Computed values

Formula, Case, Theory, Remark, "Post-impact energy of the relaxed slab and all species leaving it, kinetic energy excluded, with respect to the original slab and the isolated projectile [eV]"
"α-quartz SiO2(0001) slab carrying 9.7 geminal silanols per nm², onto which 5.6 HF per nm² were placed", "one impact of a neutral 50 eV Ar atom, incident along the normal, aimed at a point 0.1 Å from the highest Si atom, on a line that passes 0.63 Å from O 3.1 Å above the top and 0.63 Å from H 2.6 Å above the top, slab at 0 K", PBEsol on r2SCAN geometries, "not checked against measurements; a longer run might end differently; one trajectory, not a mean", 2.18
"Si(100)-(2×1) dimer rows capped with one H per dimer atom, 3.4 H per nm² swapped for F", "one impact of a neutral 25 eV Ar atom, incident along the normal, on a line that passes 1.44 Å from F 1.5 Å above the top and 1.75 Å from Si at the top, slab at 0 K", r2SCAN+rVV10 on r2SCAN geometries, "not checked against measurements; one trajectory, not a mean", 2.10